Simulation summary

According to r²SCAN, Zr3Al3N (Fd-3m) has a bulk modulus of 144 GPa.

According to Boltzmann equation in r2SCAN, with Th's mass set to 118.7, SnNiTh (F-43m) (temperature: 300, mass of: Th, mass: 118.7) has a mean lattice thermal conductivity at 300 K by the Boltzmann equation in r2SCAN, with one element's mass changed of 8.08 W/(m K), a lattice thermal conductivity in its best direction at 300 K by the Boltzmann equation in r2SCAN, with one element's mass changed of 8.08 W/(m K), a lattice thermal conductivity in its worst direction at 300 K by the Boltzmann equation in r2SCAN, with one element's mass changed of 8.08 W/(m K), a ratio of the best direction's lattice thermal conductivity to the worst's at 300 K by the Boltzmann equation in r2SCAN, with one element's mass changed of 1.00, a mean lattice thermal conductivity with one isotope of each element at 300 K by the Boltzmann equation in r2SCAN, with one element's mass changed of 8.38 W/(m K) and a mean width of the phonons, as a share of their frequency, at 300 K by the Boltzmann equation in r2SCAN, with one element's mass changed of 0.86 %.

According to HSE06, HgAg4Ge2S7 (Cc) has a theoretical least direct gap of 1.68 eV.

According to GW (G₀W₀@HSE06), Sb2Te3 (R-3m) (start: HSE06) has a theoretical band gap of 0.3 eV. Experiment gives it a band gap of 0.3 eV (300 K).

According to r²SCAN, Pt5Ge (13-1) (C2/m) has a surface energy of 1.2 J/m².

According to r²SCAN, Sn3Ca2Li2 (Cmcm) has a volume of 26 Å³ per atom.

At the isotropic Eliashberg theory in r2SCAN level, Pd3B (Pnma) shows a superconducting temperature by isotropic Eliashberg theory in r2SCAN of 0.0 K.

According to r²SCAN, Sc2CSb (P63/mmc) has a shear modulus of 63 GPa and a Young's modulus of 158 GPa.

At the r²SCAN level, CuPtPd2 (Cmmm) shows a net magnetic moment of 0.0 μB per atom.

At the r2SCAN with the gap of G₀W₀@r2SCAN, with independent particles level, strontium lanthanum gallate (Cmcm) (gap: G0W0, wavelength: 450, height: 90) shows a highest principal refractive index at 450 nm of 2.00.

At the Boltzmann equation in r2SCAN+rVV10 level, MgSb2Te4 (R-3m) shows a share of the lattice thermal conductivity that is tunnelling between modes at 300 K by the Boltzmann equation in r2SCAN of 10.03 % and a mean width of the phonons, as a share of their frequency, at 300 K by the Boltzmann equation in r2SCAN of 3.79 %.

At the r²SCAN level, InV5C2 (Immm) shows a depth of absorption at 30.4 nm by TDDFT of 16.6 nm, a depth of absorption at 58.4 nm by TDDFT of 9.5 nm, a reflectance at 30.4 nm by TDDFT of 0.56 % and a reflectance at 58.4 nm by TDDFT of 13.9 %.

According to Boltzmann equation in PBEsol, Ga2Cu2SeS3 (C2) (temperature: 300) has a mean lattice thermal conductivity at 300 K by the Boltzmann equation in PBEsol of 10.97 W/(m K), a lattice thermal conductivity in its worst direction at 300 K by the Boltzmann equation in PBEsol of 9.96 W/(m K), a ratio of the best direction's lattice thermal conductivity to the worst's at 300 K by the Boltzmann equation in PBEsol of 1.20, a mean width of the phonons, as a share of their frequency, at 300 K by the Boltzmann equation in PBEsol of 1.84 % and a share of the lattice thermal conductivity that is tunnelling between modes at 300 K by the Boltzmann equation in PBEsol of 1.00 %.

At the an optimally tuned hybrid (PBE-based, with a spin-orbit correction) level, Tl2MgSnTe4 (I-42m) shows a theoretical excess of the least direct gap over the band gap, by the optimally tuned hybrid of 0.02 eV.

At the HSE06 level, Nowotny–Juza MgLiAs shows a theoretical least direct gap of 2.50 eV.

At the r²SCAN level, W4Ta5 (110) (I4/mmm) shows a surface energy of 3.0 J/m².

According to r²SCAN, Al4Ti8CN3 (10-10) (P-3m1) has a surface energy of 1.9 J/m².

At the r2SCAN with the gap of HSE06, with independent particles level, Zn3MgO4 (Cm) shows a film's extinction coefficient k at 633 nm of 0.00 and a film's refractive index n at 633 nm of 1.90.

At the Eliashberg theory (on r2SCAN's linear response, with PBEsol's spin-orbit correction) level, TlTi3N (Cmcm) shows a product of λ and the phonons' mean square energy in r2SCAN, with any correction for spin-orbit coupling of 370 meV² and a logarithmic mean energy of the phonons that couple in r2SCAN, with any correction for spin-orbit coupling of 22.7 meV.

At the r²SCAN level, Y4Ti3O12 (P-1) shows a bulk modulus of 183 GPa.

At the HSE06 level, Be5Te3Se2 (I-4m2) shows a theoretical band gap of 2.6 eV.

According to DD-r2SCANH with spin-orbit coupling, SrLu2O4 (Cmcm) has a theoretical band gap of 5.8 eV.

According to r²SCAN, Ni4Sc4Ge7 (I4/mmm) has a width of the hyperbolic range of photon energy of 0.00 eV, a chroma C* of 0.0, a lightness L* of 74, a redness a* of 0.00, a yellowness b* of 0.0 and a least plasma energy over polarisations of 2.14 eV.

According to PBEsol, ScFe4Al8 (I4/mmm) has a mean spin polarisation of a current that phonons alone scatter of 30 %, a largest spin polarisation along any direction of a current that phonons alone scatter of 59 %, a size of the mean spin polarisation of a current that phonons alone scatter of 30 % and a phonon-limited resistivity at 300 K along the best direction of 17.99 μΩ cm.